Formula & Symmetry & Theory & Remark & Result \\
\hline
C16H48Ge4In2P2 & P-1 & r2SCAN+rVV10 & - & formation energy -0.16 eV/atom \\
Ag2PdO2 & Immm, no. 71 & LDA & without LO-TO splitting & highest Γ-point phonon frequency 499 cm-1 \\